Simulation summary

With HSE06 on r2SCAN geometries, we obtain for an O atom (bonded to 1 In, 1 Ga and 1 Zn; 3.16 Å from the defect) at interstitial H (charge -1; as H on metal; nearest metals Zn at 1.6 Å, Zn at 1.7 Å, Ga at 2.5 Å, Ga at 2.8 Å and In at 3.5 Å) in InGaZnO4 in the amorphous phase (remark: such values missed their lab check; a learned potential made the glass; usually not the lowest form at this charge; includes a lasting rearrangement of the glass) a nuclear quadrupole coupling constant C_Q of ¹⁷O of 5.54 MHz.